First-principles data

We ran rev-vdW-DF2//r2SCAN+rVV10 on the reaction SiF4(g) → SiF3* + F* (dissociative adsorption; the two halves go to the two atoms of one dimer) at whichever two nearby dimer atoms give the lowest path (bare Si and bare Si) on clean Si(001)-2×1 (2.36 nm² cell) (remark: not checked against measurements) and found that its energy of adsorption before reaction, with negative values for bound states is -0.27 eV and its reaction energy with the separated reactants as the zero of energy, to the product is -1.68 eV.

When the etch step (*O)SiF3 + H2S(g) → *OH + SiF3(SH)(g) (H2S breaking the last Si-O back bond; once the site has reacted with 2 HF) on amorphous SiO2 surface bearing 4.1 OH per square nanometer (at the Si that starts bonded to F at 1.56, F at 1.57, F at 1.57 and O at 1.60 Å, whose 1.60 Å bond breaks, 1.45 nm² cell) is calculated with RPBE//r2SCAN+rVV10 (remark: not checked against measurements; one patch of a glass that a learned potential made; one site of one small amorphous model; the surface is metastable, as it has a lower form), the energy change on adsorption of the intact reactant (negative if bound) is -0.11 eV, the reaction energy from separated reactants to separated products is 0.46 eV, the ΔE on going from isolated reactants to isolated products at the preferred site among those tested is 0.32 eV and the E(adsorbed products) − E(separated reactants) is 0.59 eV.

We ran r2SCAN+rVV10 on the reaction N-H* + WF6 → N-WF5* + HF (first ligand exchange) on β-Si3N4 (0001) surface with NH2 and NH densities of 6.0 and 6.0 nm⁻², respectively (1.50 nm² cell) (remark: not checked against measurements; other bonds change too) and found that its energy of adsorption before reaction, with negative values for bound states is -1.08 eV, its reaction energy from separated reactants to separated products is -0.61 eV, its reaction energy to the adsorbed product state, referenced to the separated reactants, before desorption is -0.71 eV and its energy required to desorb the gaseous product is 0.10 eV.

When the reaction PH3(g) → PH2* + H* (dissociative adsorption) at two bonded surface atoms (bare Ge and bare Ge) on otherwise H-saturated Si(110) (1.25 nm² cell) is calculated with RPBE//r2SCAN+rVV10 (remark: not checked against measurements), the energy of adsorption before reaction, with negative values for bound states is -0.22 eV and the reaction energy with the separated reactants as the zero of energy, to the product is -0.91 eV.

We ran RPBE//r2SCAN+rVV10 on the ligand transfer F* + SiCl4 → Cl* + SiFCl3, which hands Cl to a top Al atom (originally bonded to 6 F) on α-AlF3(01-12) at the hexacoordinated surface site (1.92 nm² cell) (remark: not checked against measurements) and found that its energy of adsorption before the reaction step (negative if bound) is 0.39 eV, its reaction energy from the separated reactants to the separated products is -0.04 eV, its reaction energy to the adsorbed products, referenced to the separated reactants, excluding desorption is 0.02 eV and its E_des(product) is -0.07 eV.